Computed values

When Mg2Cd2ZnS5 (Cm) is calculated with HSE06 hybrid DFT, the cell length a is 13.36 angstrom, the b-axis length is 4.026 angstrom, the c-axis lattice parameter is 9.883 angstrom, the density is 3.579 g/cm3, the mean nearest-neighbour distance is 2.430 angstrom and the angle between the a and c axes of the conventional cell is 119.4 °.
When substitutional Hg on the Zn site (HgZn) (site 3 of 4) in ordered ZnS0.75Se0.25 (R3m) (1 in 16) is calculated with r2SCAN meta-GGA, the cell length a is 3.883 angstrom, the c-axis lattice parameter is 38.05 angstrom, the ⟨d⟩ from the doped site to its 4 NNs is 2.520 angstrom and the relative change in mean atomic volume is 1.814 %.
When substitutional F on the O site (FO) (2-fold site) in magnesium molybdate (C2/c) (1 in 24) is calculated with r2SCAN+D3(BJ), the cell length a is 6.271 angstrom, the b-axis length is 12.00 angstrom, the c-axis lattice parameter is 4.847 angstrom and the relative change in mean atomic volume is 0.043 %.
When Cu substituting for Ge in Hf2Ge (I4/mcm) (1 in 8) is calculated with r2SCAN meta-GGA, the cell length a is 6.603 angstrom, the c-axis lattice parameter is 5.270 angstrom, the ⟨d⟩ from the doped site to its 10 NNs is 2.764 angstrom and the relative change in mean atomic volume is -0.241 %.